DFT results

compound; symmetry; system; method; total net spin on indium atoms [electrons]; total net spin on molybdenum atoms [electrons]; total net spin on oxygen atoms [electrons]; total net spin on silicon atoms [electrons]
bixbyite In2O3; Ia-3; Mo on In's site next to Si on In's site, charge +2, spin 1, on the In site with 6 O at a mean 2.19 Å and the In site with 6 O at a mean 2.19 Å, about C1 symmetry; PBEsol on HSE06 geometries; 0.24; 1.17; 0.58; 0.00